First-principles data

| formula | symmetry | case | theory | effective mass of electrons [m_0] | lab value |
|---|---|---|---|---|---|
| Ne (neon) | Im-3m | (001) biaxial strain, ε$_{∥}$ = +3%, ε$_{⊥}$ = 0 | DFT (LDA) | 0.73 | unstrained Ne (solid, Fm-3m): electron mass = 0.5 m_e (from Wannier series of CH3I impurity, impurity exciton spectra) |